| compound | space group | method | static dielectric constant |
|---|---|---|---|
| Ba5SrS2Se4 | C2/m | DFT (PBEsol) | 14.5 |